Relaxed structures from a DFT study of randomly placed Ag atoms on Ir sites in Ir (Fm-3m); 2.9 per 100 lattice sites

They can include metastable forms, forms that only their symmetry keeps from distorting, and reference structures, such as a clean host or a free molecule. Many lattices were held, and may come from another functional. Learned potentials proposed many of the starting structures, and made any amorphous part.

A periodic cell (6 Ag and 202 Ir atoms), relaxed in PBEsol with the lattice free:
208
Lattice="3.846 -9.5972 9.5972 3.8394 -7.6828 -11.5188 13.4397 5.7552 0.0053" pbc="T T T"
Ir 3.851 -7.673 -11.515
Ir 5.704 -7.657 -9.574
Ir 11.54 -5.761 -9.609
Ir 7.672 -5.749 -9.563
Ir 9.6 -3.839 -9.59
Ir 13.411 -3.82 -9.593
Ir 17.31 -3.823 -9.581
Ir 15.356 -1.934 -9.594
Ir 9.623 -9.606 -7.651
Ir 3.835 -7.67 -7.666
Ir 7.687 -7.655 -7.66
Ir 11.53 -7.681 -7.668
Ir 5.769 -5.756 -7.683
Ir 9.607 -5.758 -7.673
Ir 7.684 -3.833 -7.673
Ir 11.52 -3.84 -7.673
Ir 15.363 -3.822 -7.651
Ir 13.44 -1.925 -7.674
Ir 15.353 -0.002 -7.666
Ir 5.74 -9.603 -7.648
Ir 13.419 -5.761 -7.647
Ir 17.307 -5.772 -7.642
Ir 5.762 -11.525 -5.755
Ir 9.601 -11.521 -5.758
Ir 7.688 -9.6 -5.77
Ir 11.523 -9.601 -5.753
Ir 5.763 -7.685 -5.759
Ir 9.598 -7.682 -5.752
Ir 13.439 -7.684 -5.756
Ir 17.285 -7.688 -5.752
Ir 3.868 -5.758 -5.784
Ir 7.681 -5.761 -5.752
Ir 11.52 -5.764 -5.753
Ir 15.358 -5.769 -5.762
Ir 5.758 -3.839 -5.76
Ir 9.605 -3.842 -5.755
Ir 13.439 -3.846 -5.753
Ir 15.36 -1.952 -5.784
Ir 7.684 -1.931 -5.771
Ir 11.521 -1.925 -5.758
Ir 13.411 -0.003 -5.784
Ir 17.281 -3.848 -5.75
Ir 3.853 -3.845 -3.855
Ir 5.784 -1.93 -3.867
Ir 7.677 -0.034 -3.87
Ir 9.607 -13.439 -3.838
Ir 7.672 -11.513 -3.844
Ir 11.521 -11.517 -3.837
Ir 15.364 -11.526 -3.843
Ir 5.765 -9.606 -3.836
Ir 9.607 -9.608 -3.838
Ir 13.437 -9.603 -3.84
Ir 17.282 -9.604 -3.832
Ir 3.869 -7.704 -3.83
Ir 7.682 -7.685 -3.839
Ir 11.522 -7.685 -3.832
Ir 15.364 -7.685 -3.833
Ir 19.203 -7.69 -3.831
Ir 5.751 -5.761 -3.845
Ir 9.618 -5.76 -3.842
Ir 13.444 -5.764 -3.833
Ir 17.279 -5.765 -3.832
Ir 7.684 -3.853 -3.844
Ir 11.517 -3.841 -3.83
Ir 15.366 -3.833 -3.839
Ir 13.415 -1.953 -3.835
Ir 9.597 -1.926 -3.836
Ir 11.53 -0.009 -3.841
Ag 15.354 -0.02 -3.846
Ir 13.409 1.937 -3.842
Ir 9.587 -15.332 -1.922
Ir 11.527 -13.453 -1.919
Ir 7.688 -13.432 -1.923
Ir 15.36 -13.412 -1.89
Ir 5.77 -11.53 -1.919
Ir 9.604 -11.52 -1.917
Ir 13.441 -11.519 -1.918
Ir 17.277 -11.528 -1.915
Ir 7.685 -9.602 -1.919
Ir 11.522 -9.599 -1.916
Ir 15.363 -9.598 -1.919
Ir 19.201 -9.601 -1.915
Ir 5.767 -7.685 -1.921
Ir 9.596 -7.678 -1.92
Ir 13.441 -7.683 -1.916
Ir 17.284 -7.684 -1.915
Ir 3.872 -5.754 -1.896
Ir 7.685 -5.771 -1.921
Ir 11.522 -5.77 -1.916
Ir 15.363 -5.766 -1.917
Ir 5.789 -3.867 -1.919
Ir 9.602 -3.851 -1.922
Ir 1.903 -3.848 -1.907
Ir 13.436 -3.845 -1.915
Ir 17.284 -3.848 -1.913
Ir 15.36 -1.955 -1.89
Ag 3.836 -1.914 -1.9
Ir 7.676 -1.905 -1.922
Ir 11.526 -1.926 -1.917
Ir 5.796 0.01 -1.947
Ir 9.626 -0.029 -1.921
Ir 13.414 -0.008 -1.895
Ir 11.496 1.917 -1.907
Ir 13.447 3.829 -1.92
Ir 7.68 -15.35 -0.002
Ir 9.606 -13.435 0.001
Ir 7.687 -11.516 -0.002
Ir 11.525 -11.518 -0.001
Ir 15.363 -11.513 0.005
Ir 5.762 -9.606 0.003
Ir 9.606 -9.6 -0.001
Ir 13.455 -9.607 0.007
Ir 17.289 -9.601 0.003
Ir 3.847 -7.687 -0.002
Ir 7.687 -7.691 -0.002
Ir 11.525 -7.686 0
Ir 15.362 -7.68 -0.001
Ir 19.206 -7.687 0.004
Ir 5.767 -5.767 0.005
Ir 9.605 -5.762 0.001
Ir 13.441 -5.764 0.001
Ir 17.284 -5.765 0.001
Ir 3.846 -3.892 0.004
Ir 7.699 -3.857 -0.002
Ir 11.519 -3.847 0.003
Ir 15.361 -3.85 0.004
Ir 5.857 -1.961 0.001
Ir 1.822 -1.95 -0.001
Ir 9.602 -1.928 0
Ir 13.44 -1.934 0.005
Ag 3.838 -0.017 0.004
Ir 7.668 -0.02 0.025
Ir 11.518 -0.027 -0.017
Ir 15.358 -0.014 -0.008
Ir 5.756 1.94 0.021
Ir 9.6 1.92 0.006
Ir 13.448 1.902 -0.022
Ir 11.52 3.867 -0.021
Ir 7.685 -13.435 1.917
Ir 5.767 -11.519 1.913
Ir 9.602 -11.517 1.919
Ir 13.438 -11.518 1.928
Ir 7.683 -9.602 1.916
Ir 11.525 -9.597 1.916
Ir 15.363 -9.607 1.911
Ir 5.769 -7.684 1.925
Ir 9.602 -7.676 1.918
Ir 13.444 -7.68 1.919
Ir 17.275 -7.68 1.923
Ir 3.842 -5.751 1.92
Ir 7.681 -5.773 1.918
Ir 11.526 -5.765 1.917
Ir 15.368 -5.758 1.92
Ir 1.883 -3.869 1.919
Ir 5.794 -3.863 1.922
Ir 9.606 -3.847 1.923
Ir 13.442 -3.844 1.92
Ir 17.279 -3.837 1.92
Ag 3.84 -1.919 1.909
Ir 7.674 -1.926 1.93
Ir 11.526 -1.912 1.929
Ir 15.364 -1.932 1.926
Ir 9.585 -0.029 1.917
Ir 13.466 -0.037 1.927
Ag 11.529 1.92 1.94
Ir 5.823 0.027 1.951
Ir 5.764 -13.412 3.809
Ir 5.76 -9.599 3.835
Ir 9.605 -9.597 3.834
Ir 13.443 -9.601 3.845
Ir 3.842 -7.674 3.834
Ir 7.684 -7.679 3.836
Ir 11.528 -7.681 3.848
Ir 15.363 -7.684 3.833
Ir 5.761 -5.757 3.838
Ir 9.608 -5.756 3.835
Ir 13.443 -5.76 3.834
Ir 17.282 -5.761 3.834
Ir 7.686 -3.845 3.846
Ir 11.525 -3.836 3.837
Ir 15.366 -3.843 3.845
Ir 9.598 -1.924 3.84
Ir 13.444 -1.927 3.846
Ir 7.687 -11.518 3.85
Ir 3.84 -3.869 3.868
Ir 11.52 -0.035 3.876
Ir 15.361 -0.009 3.85
Ir 5.741 -11.532 5.727
Ir 7.684 -9.571 5.739
Ir 9.582 -7.672 5.727
Ir 13.476 -7.678 5.729
Ir 11.525 -5.728 5.728
Ir 5.762 -7.676 5.758
Ir 3.843 -5.761 5.764
Ir 7.681 -5.754 5.755
Ir 15.367 -5.756 5.765
Ir 9.606 -3.839 5.758
Ir 13.451 -3.846 5.757
Ir 17.281 -3.842 5.755
Ir 11.523 -1.923 5.768
Ir 15.361 -1.924 5.766
Ir 5.705 -9.566 7.648
Ir 7.702 -7.664 7.648
Ir 3.835 -7.67 7.672
Ag 11.535 -7.66 7.663
Ir 9.578 -5.727 7.677
Ir 13.468 -5.727 7.679
Ir 15.363 -3.835 7.683

A periodic cell (6 Ag and 202 Ir atoms), relaxed in PBEsol with the lattice free:
208
Lattice="3.839 -7.6816 -11.5202 -11.5219 3.8383 -7.6803 7.6804 11.5186 -3.8368" pbc="T T T"
Ir -1.928 3.843 -21.118
Ir -0.004 5.758 -21.115
Ir -5.766 -1.918 -19.198
Ir -3.842 -0.002 -19.198
Ir -1.934 1.919 -19.192
Ir -3.846 3.839 -19.199
Ir -0.011 3.838 -19.192
Ir -1.929 5.759 -19.201
Ir 1.912 5.758 -19.195
Ir -0.004 7.678 -19.197
Ir -5.766 -3.84 -17.282
Ir -7.687 -1.923 -17.282
Ir -3.845 -1.921 -17.274
Ir -5.763 0 -17.281
Ir -1.918 -0.009 -17.276
Ir -3.841 1.916 -17.283
Ir -0.006 1.917 -17.28
Ir 3.842 1.915 -17.276
Ir -1.926 3.845 -17.274
Ir 1.917 3.835 -17.276
Ir 5.76 3.838 -17.271
Ir -3.847 5.749 -17.279
Ir -0.002 5.757 -17.286
Ir 3.843 5.758 -17.276
Ir -1.928 7.675 -17.285
Ir 1.915 7.679 -17.267
Ir -0.011 9.593 -17.283
Ir -3.841 -3.842 -15.357
Ir -5.764 -1.921 -15.364
Ir -1.925 -1.918 -15.358
Ir 1.919 -1.919 -15.354
Ir -7.685 -0.003 -15.369
Ir -3.838 0.001 -15.352
Ir 0.004 0.002 -15.359
Ir 3.839 -0.004 -15.357
Ir -5.763 1.908 -15.356
Ir -1.923 1.921 -15.356
Ir 1.921 1.917 -15.359
Ir 5.76 1.917 -15.354
Ir -3.851 3.832 -15.37
Ir -0.001 3.83 -15.363
Ir 3.841 3.835 -15.358
Ir 7.686 3.829 -15.352
Ir 1.921 5.722 -15.392
Ir -1.918 5.76 -15.363
Ir 5.766 5.755 -15.363
Ir -3.846 7.675 -15.363
Ir -0.032 7.673 -15.388
Ir 3.867 7.689 -15.389
Ir 1.896 9.598 -15.383
Ir -0.006 -3.84 -15.347
Ir -1.926 9.597 -15.346
Ir -3.846 -1.947 -13.463
Ir -5.799 0.003 -13.472
Ir -1.889 -0.009 -13.472
Ir -3.837 1.949 -13.473
Ir -1.911 7.644 -13.454
Ag 1.935 7.666 -13.451
Ir -3.868 9.596 -13.468
Ir -0.012 9.612 -13.458
Ir -1.923 11.54 -13.466
Ir -0.002 -5.764 -13.437
Ir -1.919 -3.843 -13.442
Ir 1.922 -3.839 -13.434
Ir 0.003 -1.921 -13.44
Ir 3.839 -1.919 -13.436
Ir 7.677 -1.92 -13.439
Ir 1.918 0.001 -13.437
Ir 5.76 0.001 -13.435
Ir -7.684 1.918 -13.445
Ir -0.004 1.917 -13.434
Ir 3.839 1.917 -13.437
Ir 7.676 1.92 -13.438
Ir -5.766 3.836 -13.446
Ir -1.923 3.834 -13.447
Ir 1.925 3.848 -13.441
Ir 5.761 3.834 -13.439
Ir 9.6 3.839 -13.44
Ir -0.023 5.728 -13.448
Ir 3.87 5.728 -13.438
Ir -3.849 5.752 -13.446
Ir 7.681 5.755 -13.437
Ir -5.77 7.67 -13.442
Ir 5.746 7.672 -13.439
Ir -1.924 5.742 -11.553
Ir -3.905 7.646 -11.552
Ir 1.913 -5.755 -11.52
Ir 0.002 -3.84 -11.511
Ir 3.845 -3.848 -11.52
Ir -1.893 -1.949 -11.52
Ir 1.919 -1.921 -11.52
Ir 5.76 -1.921 -11.517
Ir -7.672 0 -11.525
Ag -3.835 0.005 -11.536
Ir -0.011 0.002 -11.523
Ir 3.842 -0.009 -11.524
Ir -9.606 1.919 -11.524
Ir -5.785 1.94 -11.503
Ir -1.891 1.947 -11.517
Ir 1.922 1.915 -11.518
Ir 5.757 1.918 -11.515
Ir -7.681 3.845 -11.523
Ir -3.843 3.822 -11.523
Ir 0.005 3.837 -11.522
Ir 3.841 3.839 -11.521
Ir 7.682 3.838 -11.514
Ir 1.917 5.725 -11.491
Ir -5.768 5.756 -11.525
Ir 5.764 5.752 -11.519
Ir 9.598 5.756 -11.522
Ir 0.039 7.64 -11.527
Ir 3.87 7.673 -11.491
Ir 7.674 7.68 -11.518
Ir -5.747 9.602 -11.515
Ag -1.941 9.58 -11.504
Ir 1.898 9.639 -11.494
Ir -3.868 11.55 -11.524
Ir -0.01 11.511 -11.515
Ir -1.908 13.42 -11.512
Ir 1.928 -3.845 -9.595
Ir -3.818 -1.92 -9.581
Ir 0.006 -1.927 -9.602
Ir 3.839 -1.92 -9.602
Ir -5.786 -0.036 -9.604
Ir -1.895 -0.007 -9.575
Ir 1.924 -0.005 -9.601
Ir 5.758 -0.001 -9.603
Ir -7.705 1.929 -9.625
Ir -3.818 1.943 -9.601
Ir -0.005 1.912 -9.581
Ir 3.838 1.923 -9.603
Ir -9.607 3.842 -9.598
Ir 1.925 3.837 -9.597
Ir 5.759 3.835 -9.602
Ir -5.761 3.866 -9.626
Ir -1.919 3.859 -9.599
Ir -3.862 5.734 -9.601
Ir 0.022 5.735 -9.594
Ir -7.684 5.759 -9.594
Ir 3.85 5.761 -9.596
Ir 7.68 5.756 -9.6
Ir -5.748 7.678 -9.596
Ag -1.931 7.689 -9.598
Ir 1.912 7.681 -9.614
Ir 5.764 7.676 -9.595
Ir 9.598 7.675 -9.6
Ir -3.908 9.629 -9.561
Ir 0.053 9.626 -9.557
Ir 3.84 9.595 -9.594
Ir -1.918 11.533 -9.57
Ir 1.927 11.498 -9.567
Ir -0.034 13.449 -9.561
Ir -1.914 -1.925 -7.678
Ir 1.921 -1.925 -7.684
Ir -3.81 -0.029 -7.694
Ir 0.007 -0.029 -7.703
Ir 3.841 -0.003 -7.682
Ag -5.759 1.926 -7.672
Ir -1.957 1.924 -7.701
Ir 1.951 1.923 -7.71
Ir 5.755 1.916 -7.685
Ir 3.847 3.836 -7.673
Ir -7.713 3.865 -7.677
Ir -3.815 3.868 -7.674
Ir 0.006 3.861 -7.7
Ir -5.771 5.747 -7.682
Ir 1.922 5.757 -7.679
Ir 5.76 5.76 -7.682
Ir -3.87 7.679 -7.65
Ir 0.018 7.67 -7.651
Ir 3.841 7.676 -7.674
Ir 7.669 7.678 -7.686
Ir -1.923 9.633 -7.656
Ir 1.926 9.596 -7.665
Ir 5.761 9.598 -7.672
Ir 0.003 11.522 -7.67
Ir 3.847 11.521 -7.667
Ir -1.919 5.738 -7.648
Ir 0.007 -1.908 -5.754
Ir -1.946 -0.03 -5.757
Ir 1.942 -0.033 -5.76
Ag 0.005 1.918 -5.759
Ir 3.817 1.917 -5.765
Ir -1.941 3.868 -5.752
Ir 1.945 3.868 -5.755
Ir 0.006 5.748 -5.754
Ir -3.838 5.756 -5.762
Ir 3.841 5.761 -5.759
Ir -1.924 7.681 -5.763
Ir 1.919 7.683 -5.759
Ir 5.754 7.672 -5.753
Ir 3.838 9.6 -5.758
Ir 7.685 9.593 -5.755
Ir 5.758 11.517 -5.752
Ir -3.802 1.916 -5.726
Ir -5.761 3.87 -5.732
Ir -5.755 1.916 -3.858
Ir -0.004 -0.025 -3.81
Ir -1.943 1.926 -3.816
Ir 1.952 1.918 -3.811
Ir 3.839 3.846 -3.838
Ir 0.001 3.868 -3.805
Ir 1.924 5.758 -3.834
Ir 3.834 7.681 -3.842
Ir 5.759 9.6 -3.835
Ir -0.007 1.92 -1.938
Ir 1.92 3.841 -1.916
Ir 0.001 0.002 0

A periodic cell (6 Ag and 202 Ir atoms), relaxed in PBEsol with the lattice free:
208
Lattice="0.002 11.5202 -7.6806 0.0001 -7.6786 -11.5184 -15.3647 -0.0017 0.0013" pbc="T T T"
Ir -15.342 1.898 -17.274
Ir -11.528 1.903 -17.274
Ir -7.674 1.941 -17.28
Ir -3.862 1.892 -17.278
Ir -13.457 3.836 -17.28
Ir -9.635 3.805 -17.285
Ir -5.72 3.806 -17.281
Ag -1.919 3.842 -17.278
Ir -7.679 -0.006 -15.352
Ir -3.837 -0.006 -15.358
Ir -0.002 -0.004 -15.359
Ir -13.444 1.917 -15.356
Ir -9.6 1.917 -15.362
Ir -5.76 1.918 -15.357
Ir -11.515 3.846 -15.359
Ir -13.446 5.759 -15.36
Ir -13.469 -1.924 -15.335
Ir -9.579 -1.92 -15.336
Ir -11.524 0.019 -15.33
Ir -1.919 1.889 -15.331
Ir -15.34 3.85 -15.333
Ir -7.68 3.811 -15.33
Ir -3.87 3.845 -15.329
Ir -9.628 5.778 -15.313
Ir -5.734 5.778 -15.335
Ir -1.913 5.787 -15.328
Ir -9.603 3.804 -13.461
Ir -1.916 3.836 -13.453
Ir -11.551 5.76 -13.457
Ir -7.656 5.758 -13.477
Ir -13.45 -3.839 -13.441
Ir -9.604 -3.845 -13.446
Ir -5.755 -3.843 -13.447
Ir -1.918 -3.836 -13.445
Ir -11.515 -1.921 -13.448
Ir -7.678 -1.916 -13.438
Ir -3.85 -1.918 -13.432
Ir 0.001 -1.92 -13.425
Ir -13.447 -0.003 -13.442
Ir -9.607 0 -13.441
Ir -5.751 0 -13.442
Ir -1.919 -0.002 -13.439
Ir -11.525 1.919 -13.439
Ir -7.682 1.917 -13.441
Ir -3.836 1.919 -13.444
Ir 0.001 1.919 -13.442
Ir -13.447 3.833 -13.434
Ir -5.756 3.831 -13.428
Ir -3.831 5.758 -13.432
Ir 0.003 5.76 -13.435
Ir -5.76 7.652 -13.409
Ir -1.914 7.681 -13.433
Ir -13.444 -5.758 -11.517
Ir -9.632 -5.758 -11.545
Ir -5.731 -5.755 -11.55
Ir -1.919 -5.728 -11.549
Ir -11.527 -3.837 -11.525
Ir -7.683 -3.813 -11.548
Ir -3.835 -3.839 -11.523
Ir 0 -3.844 -11.518
Ir -13.446 -1.919 -11.526
Ir -9.607 -1.917 -11.508
Ir -5.763 -1.915 -11.517
Ir -1.91 -1.913 -11.534
Ir -15.361 0.008 -11.515
Ir -11.528 0.008 -11.518
Ir -7.681 0.013 -11.526
Ir -3.84 0.008 -11.52
Ir -13.452 1.914 -11.515
Ir -9.6 1.936 -11.518
Ir -5.753 1.918 -11.519
Ir -1.919 1.922 -11.517
Ir -11.561 3.806 -11.529
Ir -7.649 3.813 -11.525
Ir -3.83 3.841 -11.518
Ir -0.003 3.841 -11.52
Ag -9.604 5.748 -11.507
Ir -13.42 5.76 -11.522
Ir -5.782 5.759 -11.507
Ir -1.919 5.766 -11.512
Ir -15.36 7.674 -11.516
Ir -11.554 7.703 -11.513
Ir -7.653 7.706 -11.506
Ir -3.836 7.677 -11.514
Ir -7.678 -1.932 -9.659
Ir -11.511 -5.763 -9.599
Ag -7.684 -5.782 -9.605
Ir -15.333 -5.734 -9.594
Ir -3.879 -5.734 -9.596
Ir -1.917 -3.855 -9.599
Ir -13.444 -3.837 -9.602
Ir -9.619 -3.843 -9.622
Ir -5.747 -3.835 -9.625
Ir -11.556 -1.922 -9.628
Ir -3.809 -1.917 -9.628
Ir -0.003 -1.921 -9.599
Ir -13.445 -0.01 -9.6
Ir -9.596 0.03 -9.63
Ir -5.761 0.026 -9.624
Ir -1.924 -0.007 -9.601
Ir -11.528 1.92 -9.604
Ir -7.677 1.927 -9.6
Ir -3.835 1.923 -9.598
Ir 0 1.921 -9.601
Ir -13.446 3.842 -9.596
Ir -9.603 3.81 -9.568
Ir -5.753 3.844 -9.601
Ir -1.919 3.844 -9.599
Ir -11.551 5.757 -9.551
Ir -7.653 5.755 -9.572
Ir -3.838 5.756 -9.596
Ir -0.001 5.758 -9.601
Ir -13.448 7.68 -9.595
Ir -9.602 7.707 -9.568
Ir -5.752 7.681 -9.596
Ir -1.919 7.678 -9.6
Ir -11.514 9.602 -9.606
Ir -7.681 9.6 -9.601
Ir -3.845 9.601 -9.605
Ir 0 9.601 -9.609
Ir -11.55 -3.86 -7.678
Ir -7.684 -3.866 -7.669
Ir -3.813 -3.857 -7.677
Ir 0.001 -3.834 -7.68
Ir -13.431 -1.916 -7.676
Ag -9.597 -1.902 -7.689
Ag -5.768 -1.912 -7.673
Ir -1.93 -1.918 -7.674
Ir -11.554 0.025 -7.677
Ir -3.812 0.024 -7.677
Ir -0.001 -0.002 -7.681
Ir -7.677 0.058 -7.679
Ir -13.449 1.919 -7.682
Ir -9.604 1.906 -7.676
Ir -5.757 1.907 -7.679
Ir -1.919 1.921 -7.685
Ir -11.521 3.802 -7.705
Ir -7.675 3.837 -7.675
Ir -3.843 3.833 -7.678
Ir -0.004 3.826 -7.68
Ir -13.473 5.758 -7.697
Ir -9.572 5.758 -7.72
Ir -5.757 5.76 -7.673
Ir -1.919 5.762 -7.675
Ir -11.521 7.709 -7.707
Ir -7.681 7.68 -7.681
Ir -3.839 7.678 -7.68
Ir -0.001 7.684 -7.68
Ir -13.444 9.595 -7.679
Ir -9.602 9.599 -7.677
Ir -5.759 9.595 -7.681
Ir -1.919 9.571 -7.71
Ir -7.678 11.494 -7.712
Ir -13.449 -3.838 -5.756
Ir -9.602 -3.836 -5.757
Ir 0.001 -1.918 -5.762
Ir -13.447 0.006 -5.759
Ir -1.912 0.012 -5.759
Ir -11.529 1.934 -5.757
Ir -7.679 1.922 -5.753
Ir -3.835 1.925 -5.756
Ir -0.005 1.92 -5.755
Ir -13.471 3.81 -5.758
Ir -9.579 3.818 -5.758
Ir -5.757 3.842 -5.758
Ir -1.92 3.842 -5.761
Ir -15.347 5.755 -5.769
Ag -11.522 5.762 -5.766
Ir -7.691 5.764 -5.76
Ir -3.843 5.759 -5.768
Ir -13.464 7.706 -5.755
Ir -9.571 7.711 -5.752
Ir -5.764 7.677 -5.757
Ir -1.924 7.698 -5.76
Ir -11.55 -1.919 -5.735
Ir -7.687 -1.92 -5.702
Ir -3.813 -1.92 -5.735
Ir -9.604 0.032 -5.735
Ir -5.764 0.036 -5.731
Ir -9.608 -1.938 -3.852
Ir -5.753 -1.918 -3.852
Ir -13.453 -1.917 -3.839
Ir -1.916 -1.924 -3.843
Ir -11.531 -0.006 -3.828
Ir -7.678 -0.006 -3.835
Ir -3.839 -0.006 -3.84
Ir 0.001 -0.005 -3.838
Ir -13.438 1.918 -3.835
Ir -9.602 1.92 -3.836
Ir -5.761 1.924 -3.836
Ir -1.926 1.918 -3.834
Ir -11.526 3.814 -3.814
Ir -7.681 3.842 -3.837
Ir -3.838 3.848 -3.844
Ir 0 3.842 -3.841
Ir -5.76 5.76 -3.843
Ir -1.918 5.754 -3.84
Ir -13.449 -0.001 -1.918
Ir -9.603 0.005 -1.912
Ir -5.76 0.008 -1.915
Ir -1.917 0.001 -1.903
Ir -15.362 1.918 -1.922
Ir -11.532 1.917 -1.922
Ir -7.684 1.921 -1.908
Ir -3.833 1.922 -1.93
Ir -15.342 0 -0.024
Ir -11.531 0.002 -0.003
Ir -3.861 -0.004 -0.028
